Simulation summary

Within rVV10, orthorhombic O6Pb3Se in Cmcm is found to have an electron effective mass m* of 0.65 mₑ.
Within r²SCAN, rhombohedral CdK4P2 in R-3m (-1.6% [11-20] uniaxial strain) is found to have an electron effective mass m* of 0.29 mₑ.
Within r²SCAN+D3(BJ), ZrSnSSe3 in P3m1 (+2.4% biaxial strain in the (0001) plane, other dimensions held) is found to have an electron effective mass m* of 0.46 mₑ.
Within GLLB-SC, trigonal Ba3O9SrTa2 in P-3m1 ((0001) plane strained biaxially by -4.5%) is found to have an electron effective mass m* of 0.73 mₑ.
Within WC, γ-silicon nitride is found to have an electron effective mass m* of 0.38 mₑ. In experiments on Si3N4 (amorphous), the electron mass is 0.5 m_e (film, approximate value).
cubic perovskite cesium lead bromide (-3% [110] uniaxial strain) was studied in LDA (remark: doubtful: the result may have an error that comes from the set-up or the analysis), where its electron effective mass m* equals 0.19 mₑ.
YLuAl2O6 in I-42m was studied in GGA-PBEsol, where its electron effective mass m* equals 0.68 mₑ.
2H-MoTe2 in P63/mmc (+3.6% uniaxial strain along [1-100]) was studied in LDA, where its electron effective mass m* equals 0.49 mₑ.
hexagonal AsBGaN in P-6m2 was studied in r²SCAN+D3(BJ) (remark: doubtful: the gap is so narrow that the bands may be inverted), where its electron effective mass m* equals 0.11 mₑ.
monoclinic LaLuO6Y2 in Pm was studied in LAK, where its electron effective mass m* equals 1.21 mₑ.
H2ZnSO5 in P-1 (-3.6% biaxial strain in the (100) plane) was studied in mBJ (remark: doubtful: the differences between the cells may be largely numerical noise or rounding), where its electron effective mass m* equals 0.56 mₑ.
monoclinic Al2AsGa4P5 in Cm ((001) plane strained biaxially by +1%) was studied in r²SCAN, where its electron effective mass m* equals 0.29 mₑ.